With DD-PBE0 on HSE06 geometries, we obtain for a Ta interstitial (Ta_i) in corundum (aluminium oxide) (charge 0, spin 1/2, about C1 symmetry, nucleus: Al with 5 O at 1.84 to 2.09 Å, 2.58 Å from the atom with the most spin) (remark: the isotropic part lacks core polarization) a ²⁷Al isotropic hyperfine coupling constant of -90.0 MHz and a b(²⁷Al) = (A∥ − A_iso)/2 of -1.59 MHz. Calculations on a defect pair of a Ca atom occupying an Al lattice site and a H interstitial (Ca_Al–H_i) in wurtzite aluminum nitride (charge -1, spin 1/2, about Cs symmetry, nucleus: Al with 4 N at 1.85 to 1.94 Å and 1 H at 2.00 Å, 2.0 Å from the atom with the most spin, mean of 2 alike) with r2SCAN on HSE06 geometries (remark: this charge is never the stable one; the isotropic part lacks core polarization) yield a ²⁷Al isotropic hyperfine coupling constant of -7.27 MHz and a b(²⁷Al) = (A∥ − A_iso)/2 of 0.80 MHz.